Simulation summary

r2SCAN+D3(BJ) run on TaFeTe2 [P3m1], sheet, 2 layers finished: net magnetic moment = 0.25 μB/atom
PBEsol+U run on tetragonal Rb2CrCl4 [I4/mmm], (001) slab, 7.9 Å film finished: net magnetic moment = 0.57 μB/atom
r²SCAN run on Ni5Cu [P-6m2], (11-20) surface, 6.1 Å film finished: net magnetic moment = 0.64 μB/atom
PBEsol run on Co3PtNi3 [P63/m], (0001) surface, 8.2 Å film finished: net magnetic moment = 1.11 μB/atom